Compound & Symmetry & Theory & Permittivity at 633 nm (ε1) & Permittivity at 633 nm (ε2) \\
\hline
ScY₂LaS₄ & P2/m & DFT (r2SCAN) & -5.2 & 2.2 \\
Ru₃WTa₄ & I4/mmm & DFT (r2SCAN) & 17 & 29 \\
Sc2MgIr4Ga & P4/mmm & DFT (r2SCAN) & -5.1 & 24 \\
NiVNb & Amm2 & DFT (r2SCAN) & -2.9 & 30 \\